Simulation summary

When In2GaAlSb4 (space group Amm2, no. 38) is calculated with HSE, the mean atomic volume is 32.0 A^3/atom.

We ran SevenNet-0 (machine-learned potential) on Lu2InGe (space group Amm2, no. 38) and found that its G_VRH is 20.13 GPa, its Hill-averaged Young's modulus is 55.05 GPa, its ν (Hill average) is 0.368, its polycrystalline longitudinal elastic wave velocity vl is 3.222 km s⁻¹, its polycrystalline shear wave velocity is 1.473 km s⁻¹ and its ΘD (elastic) is 171.2 K.

We ran HSE03 on Nb2TiMo2 (space group I4/mmm, no. 139) and found that its DOS within ~0.2 eV of EF is 1.117 states/eV per atom.

When BaCuAs2 (space group Cmcm) is calculated with SevenNet-l3i5 (machine-learned potential) (remark: without LO-TO splitting), the highest phonon wavenumber at q = 0 (without LO–TO splitting) is 169 1/cm.

We ran GGA-PBEsol on GaAl2N3 (space group Immm, no. 71) (pressurized to 4 GPa) and found that its mean atomic volume is 8.5 A^3/atom.

We ran AM05 on Tl2SCl4IBr (space group I4mm) and found that its mean atomic volume is 29.9 A^3/atom.

We ran r²SCAN on VNi (space group Cmmm, no. 65) (using the VRh cell parameters) and found that its softest optical mode frequency at q = 0 (negative if unstable) is 85.91 1/cm.

When ZnCd2C3N6 (space group C2/m, no. 12) ((010) biaxial strain, ε = +1%) is calculated with r²SCAN, the computed band-gap energy is 2.64 eV.